Br_O in dreyerite (bismuth vanadate) (site fraction 1/24) was studied in r2SCAN meta-GGA, where its substitution energy E_sub equals 3.39 eV.